HfMo7 [Im-3m, cubic], (310) facet
functional: r2SCAN
surface energy: 3.1 J/m2

LuAP [P63/mmc, hexagonal], (21-30) facet
functional: r2SCAN
surface energy: 1.3 J/m2

Li3AlSb2 [Cmce], (110) surface
functional: r²SCAN+rVV10
surface energy: 0.6 J/m2

Hf2ZrOs4Ir2Al2Si [P-3m1, trigonal], (0001) facet
functional: r2SCAN
remark: may be polar
surface energy: 2.7 J/m2